First-principles data

InAuPbO5 in Pna21
functional: r2SCAN+rVV10
atomic volume: 12 Å³ per atom

AlMgH5 (11-1) in P21/c
functional: DFT (r2SCAN)
surface energy γ: 0.5 J/m^2

YSbSe4 in Pnma
functional: r2SCAN+rVV10
atomic volume: 27 Å³ per atom

Ni3MgLi14N6 in P31m
functional: DFT (r2SCAN)
K0: 61 GPa

AlOF (aluminum fluoride oxide) in Pmn21
functional: DFT (r2SCAN)
net magnetization: 0.0 Bohr magnetons per atom

SnCoMn2Ti2 in P-3m1, double counting: fixed, bands: pbesol, kelvin: 600
functional: PBEsol+DMFT at 600 K with a fixed double counting, paramagnetic
band gap of the paramagnetic state from DMFT: 0.0 eV
effective mass enhancement from dynamical mean-field theory: 1.83
Sommerfeld parameter γ per f.u. in dynamical mean-field theory (DMFT): 39.5 mJ/(mol K²)
DMFT long-time local moment along one axis in the paramagnetic state, maximum over sites: 0.95 μB
highest DMFT-calculated instantaneous local moment along the quantization axis: 2.19 μB

LaNi2NO5 in C2/m
functional: r2SCAN+U
remark: the magnetic order is undecided
maximum local moment m_max: 1.65 μB
saturation magnetic polarisation Js: 0.00 T
Fermi-level spin polarization magnitude: 0.00 %
energy advantage of parallel spin alignment over the best alternative arrangement: -25 meV per magnetic atom

Sn3S5 in P21/m
functional: r2SCAN+rVV10
mass per unit volume: 4.39 g/cc
E_hull (compound itself excluded from the hull): 31 meV/atom
energy of cohesion: 3.71 eV atom⁻¹